First-principles data

| Formula | Symmetry | Functional | Remark | Phonon ω_min (imaginary modes negative) [cm⁻¹] | max. phonon frequency [cm⁻¹] | Highest LO phonon frequency at Γ [cm⁻¹] |
|---|---|---|---|---|---|---|
| Nd(HF)(BF4)2F | P2_1/m | r2SCAN meta-GGA | has imaginary modes | -22 | 3338 | 3338 |
| ScCrF6 | Fm-3m | r²SCAN+U | has imaginary modes | -42 | 703 | 703 |
| BaYFe4O7 | C2 | r²SCAN+U | has imaginary modes | -171 | 657 | 642 |
| (NH4)2Cu(PO3F)2·2H2O | C2/m | r²SCAN+rVV10 | has imaginary modes | -142 | 3618 | 3614 |